gaseous MoOBr4, name: tetrabromooxomolybdenum
functional: ωB97M-V//ωB97X-D3(BJ)
remark: not checked against measurements
vertical ionization energy: 10.02 eV
adiabatic IE with rearrangement upon ionization: 9.19 eV
vertical electron affinity (VEA): 4.54 eV
adiabatic electron affinity EA_ad: 4.77 eV
vertical electron detachment energy of the anion: 4.86 eV

gaseous HfMe(NMe2), name: (dimethylamido)(methyl)hafnium
functional: ωB97M-V//ωB97X-D3(BJ)
remark: not checked against measurements; the spin-orbit correction may lower a closed shell slightly too much
vertical ionization energy: 6.39 eV
adiabatic ionisation energy: 6.19 eV

gaseous InMe(SiMe3), name: methyl(trimethylsilyl)indium
functional: ωB97M-V//ωB97X-D3(BJ)
remark: not checked against measurements
vertical ionization energy: 6.23 eV
adiabatic ionisation energy: 5.35 eV
vertical electron affinity (VEA): 0.72 eV
adiabatic electron affinity EA_ad: 1.31 eV
vertical electron detachment energy of the anion: 1.67 eV

gaseous BeCl2, name: beryllium dichloride
functional: CCSD(T)//ωB97X-D3(BJ)
remark: not checked against measurements
vertical ionization energy: 12.37 eV
adiabatic ionisation energy: 12.23 eV
adiabatic electron affinity EA_ad: 0.24 eV
vertical electron detachment energy of the anion: 1.31 eV

gaseous SiOFBr, name: bromofluorooxosilicon
functional: CCSD(T)//ωB97X-D3(BJ)
vertical ionization energy: 11.55 eV
adiabatic ionisation energy: 10.98 eV

gaseous HfEtCl3, name: trichloro(ethyl)hafnium
functional: PBE0-D3(BJ)//ωB97X-D3(BJ)
remark: not checked against measurements
vertical ionization energy: 9.79 eV
adiabatic ionisation energy: 8.95 eV
vertical electron affinity (VEA): 0.25 eV
adiabatic electron affinity EA_ad: 0.73 eV
vertical electron detachment energy of the anion: 1.80 eV

gaseous AuMe(PMe3), name: methyl(trimethylphosphine)gold
functional: PBE0-D3(BJ)//ωB97X-D3(BJ)
remark: not checked against measurements
vertical ionization energy: 8.06 eV
adiabatic ionisation energy: 7.64 eV

gaseous MoMe6, name: hexamethylmolybdenum
functional: B2GP-PLYP-D3(BJ)//ωB97X-D3(BJ)
remark: not checked against measurements
vertical ionization energy: 8.71 eV
adiabatic ionization energy (cation is a weakly bound complex of fragments): 5.66 eV
vertical electron affinity (VEA): 0.96 eV
adiabatic electron affinity EA_ad: 1.73 eV
vertical electron detachment energy of the anion: 2.06 eV

gaseous Sn(nBu)Cl2, name: butyldichlorotin
functional: B2GP-PLYP-D3(BJ)//ωB97X-D3(BJ)
remark: not checked against measurements
vertical ionization energy: 8.32 eV
adiabatic ionisation energy: 7.29 eV
vertical electron affinity (VEA): 2.36 eV
adiabatic electron affinity EA_ad: 3.10 eV
vertical electron detachment energy of the anion: 3.47 eV

gaseous HfF2(NMe2)2, name: bis(dimethylamido)difluorohafnium
functional: r2SCAN-D4//ωB97X-D3(BJ)
remark: not checked against measurements
vertical ionization energy: 7.96 eV
adiabatic ionisation energy: 7.35 eV

gaseous MoCl2(CO)2, name: dicarbonyldichloromolybdenum
functional: ωB97M-V//ωB97X-D3(BJ)
remark: not checked against measurements
vertical ionization energy: 8.74 eV
adiabatic ionisation energy: 8.30 eV
vertical electron affinity (VEA): 2.33 eV
adiabatic electron affinity EA_ad: 2.74 eV
vertical electron detachment energy of the anion: 3.20 eV

gaseous HfCl3(NH2), name: amidotrichlorohafnium
functional: PBE0-D3(BJ)//ωB97X-D3(BJ)
remark: not checked against measurements
vertical ionization energy: 10.19 eV
adiabatic ionisation energy: 9.71 eV
vertical electron affinity (VEA): 0.15 eV
adiabatic electron affinity EA_ad: 0.63 eV
vertical electron detachment energy of the anion: 2.15 eV

gaseous HfEt(NMe2)2, name: bis(dimethylamido)(ethyl)hafnium
functional: r2SCAN-D4//ωB97X-D3(BJ)
remark: not checked against measurements
vertical ionization energy: 5.81 eV
adiabatic IE with rearrangement upon ionization: 5.33 eV
vertical electron affinity (VEA): 0.09 eV

gaseous SnH2Br2, name: dibromodihydridotin
functional: ωB97M-V//ωB97X-D3(BJ)
remark: not checked against measurements
vertical ionization energy: 10.60 eV
adiabatic ionisation energy: 9.93 eV
vertical electron affinity (VEA): 0.00 eV
adiabatic electron affinity EA_ad: 1.57 eV
vertical electron detachment energy of the anion: 3.07 eV

gaseous Rh(thd), name: (2,2,6,6-tetramethyl-3,5-heptanedionato)rhodium
functional: ωB97M-V//ωB97X-D3(BJ)
remark: not checked against measurements; a ground state's spin is unsure; spin-contaminated
vertical ionization energy: 6.94 eV
adiabatic ionisation energy: 6.82 eV
vertical electron affinity (VEA): 0.34 eV
adiabatic electron affinity EA_ad: 0.63 eV
vertical electron detachment energy of the anion: 0.71 eV

gaseous TeOF, name: fluorooxotellurium
functional: B2GP-PLYP-D3(BJ)//ωB97X-D3(BJ)
remark: not checked against measurements
vertical ionization energy: 9.25 eV
adiabatic ionisation energy: 9.26 eV
vertical electron affinity (VEA): 1.71 eV
vertical electron detachment energy of the anion: 2.08 eV

gaseous GeCl2(NMe2)2, name: dichlorobis(dimethylamino)germane
functional: r2SCAN-D4//ωB97X-D3(BJ)
remark: not checked against measurements
vertical ionization energy: 8.07 eV
adiabatic ionisation energy: 7.79 eV
adiabatic electron affinity EA_ad: 1.07 eV
vertical electron detachment energy of the anion: 2.43 eV

gaseous SnF4(NH3), name: amminetetrafluorotin
functional: PBE0-D3(BJ)//ωB97X-D3(BJ)
remark: not checked against measurements
vertical ionization energy: 12.87 eV
adiabatic ionization energy (cation is a weakly bound complex of fragments): 10.60 eV
vertical electron affinity (VEA): 0.62 eV
adiabatic electron affinity EA_ad: 1.48 eV
vertical electron detachment energy of the anion: 2.96 eV

gaseous BF2(NH3), name: amminedifluoroboron
functional: PBE0-D3(BJ)//ωB97X-D3(BJ)
remark: not checked against measurements
vertical ionization energy: 7.17 eV
adiabatic electron affinity for forming the anion as weakly bound fragments: 0.45 eV
VDE of the anion (dissociated into weakly bound fragments): 1.80 eV

gaseous AsCl2(SH), name: dichloro(sulfanyl)arsine
functional: CCSD(T)//ωB97X-D3(BJ)
remark: not checked against measurements
vertical ionization energy: 10.06 eV
adiabatic ionisation energy: 9.72 eV
adiabatic electron affinity EA_ad: 1.81 eV
vertical electron detachment energy of the anion: 3.37 eV

gaseous AsH2(NMe2), name: (dimethylamino)arsine
functional: PBE0-D3(BJ)//ωB97X-D3(BJ)
remark: not checked against measurements
vertical ionization energy: 8.42 eV
adiabatic ionisation energy: 7.60 eV

gaseous TaH2F, name: fluorodihydridotantalum
functional: PBE0-D3(BJ)//ωB97X-D3(BJ)
remark: not checked against measurements
vertical ionization energy: 8.26 eV
adiabatic ionisation energy: 7.94 eV
vertical electron affinity (VEA): 0.54 eV

gaseous Ag(MeCp), name: (methylcyclopentadienyl)silver
functional: PBE0-D3(BJ)//ωB97X-D3(BJ)
remark: not checked against measurements
vertical ionization energy: 7.20 eV
adiabatic IE with rearrangement upon ionization: 6.83 eV
vertical electron affinity (VEA): 1.08 eV
adiabatic electron affinity EA_ad: 1.23 eV
vertical electron detachment energy of the anion: 1.44 eV

gaseous Ru(acac)2(CO), name: bis(acetylacetonato)(carbonyl)ruthenium
functional: r2SCAN-D4//ωB97X-D3(BJ)
remark: not checked against measurements
vertical ionization energy: 6.85 eV
adiabatic ionisation energy: 6.61 eV
adiabatic electron affinity EA_ad: 1.15 eV
vertical electron detachment energy of the anion: 1.96 eV